Computed values

crystal & space group & system & theory & remark & result \\
\hline
ZrSiO4 & I41/amd & F on O's site next to a vacancy of Si, charge -3 & r²SCAN & such values missed their lab check & initial-state O 1s binding-energy shift from the perfect crystal (one atom 3.5 Å from the defect's centre) -0.86 eV; initial-state O 1s binding-energy shift from the perfect crystal (mean over 2 atoms 3.7 Å from the defect's centre) -0.62 eV; initial-state O 1s binding-energy shift from the perfect crystal (one atom 4.6 Å from the defect's centre) -1.21 eV \\
monoclinic ZrO2 & P21/c & C on O's site next to Ta on Zr's site, charge -1, on the O site with 4 Zr at 2.15 to 2.27 Å & r²SCAN & such values missed their lab check & initial-state O 1s binding-energy shift from the perfect crystal (one atom 2.3 Å from the defect's centre, the 3rd highest in value of 3 sorts there) -0.19 eV; initial-state O 1s binding-energy shift from the perfect crystal (one atom 2.3 Å from the defect's centre, the 2nd highest in value of 3 sorts there) -0.09 eV; initial-state O 1s binding-energy shift from the perfect crystal (one atom 2.3 Å from the defect's centre, the highest in value of 3 sorts there) 0.00 eV; initial-state O 1s binding-energy shift from the perfect crystal (one atom 2.6 Å from the defect's centre) 0.05 eV; initial-state O 1s binding-energy shift from the perfect crystal (one atom 2.7 Å from the defect's centre) -0.05 eV; initial-state O 1s binding-energy shift from the perfect crystal (mean over 2 atoms 3.2 Å from the defect's centre) -0.18 eV \\
monoclinic hafnium dioxide & P2$_{1}$/c, No. 14 & H–S complex (H$_\text{i}$–S$_\text{O}$), +3 charge state, on the oxygen site with 3 hafnium neighbors between 2.04 and 2.14 Å & r²SCAN & such values missed their lab check & initial-state O 1s binding-energy shift from the perfect crystal (one atom 3.7 Å from the defect's centre) 0.59 eV; initial-state O 1s binding-energy shift from the perfect crystal (one atom 3.8 Å from the defect's centre) 0.61 eV; initial-state O 1s binding-energy shift from the perfect crystal (one atom 4.2 Å from the defect's centre) 0.51 eV; initial-state O 1s binding-energy shift from the perfect crystal (one atom 4.4 Å from the defect's centre) 0.45 eV; initial-state O 1s binding-energy shift from the perfect crystal (one atom 5.3 Å from the defect's centre) 0.85 eV \\
cubic yttrium(III) oxide & Ia$\bar{3}$, No. 206 & Ca–Al complex (CaY–AlY), -1 charge state, on the yttrium site with 6 oxygen neighbors between 2.25 and 2.33 Å & r²SCAN & such values missed their lab check & initial-state O 1s binding-energy shift from the perfect crystal (one atom 1.1 Å from the defect's centre) -0.43 eV; initial-state O 1s binding-energy shift from the perfect crystal (one atom 2.7 Å from the defect's centre, the lower in value of 2 sorts there) -0.49 eV; initial-state O 1s binding-energy shift from the perfect crystal (mean over 2 atoms 2.7 Å from the defect's centre, the higher in value of 2 sorts there) -0.06 eV; initial-state O 1s binding-energy shift from the perfect crystal (one atom 3.0 Å from the defect's centre, the lower in value of 2 sorts there) -0.54 eV; initial-state O 1s binding-energy shift from the perfect crystal (one atom 3.0 Å from the defect's centre, the higher in value of 2 sorts there) -0.45 eV; initial-state O 1s binding-energy shift from the perfect crystal (one atom 3.3 Å from the defect's centre) -0.72 eV \\